DFT results

formula & symmetry & case & functional & result \\
\hline
MgBaRb2Sb2 & No. 115 & - & DFT (r2SCAN) & lowest optical-branch frequency at the BZ center (negative for an imaginary mode) 30.44 cm^-1 \\
Si3C & Imm2 & -3% biaxial strain in the (001) plane & Tersoff (force field) & E_strained − E_unstrained 25.53 meV/atom; average of the two in-plane principal stresses (tension taken as positive) -9.614 GPa \\
Ga3In2N5 & No. 44 & - & rev-vdW-DF2 & me* 0.07 m_0 \\
ZnIr2V & No. 123 & - & hybrid DFT (HSE06) & density of states within about 0.2 eV of the Fermi energy 0.476 states/eV per atom; avg. Fermi velocity vF 6.142 10⁵ m/s; Voigt–Reuss–Hill shear modulus 98.27 GPa; isotropic Young's modulus in the Voigt–Reuss–Hill (VRH) scheme 258.2 GPa; elastic stiffness coefficient c11 382.8 GPa; elastic stiffness coefficient c12 135.8 GPa \\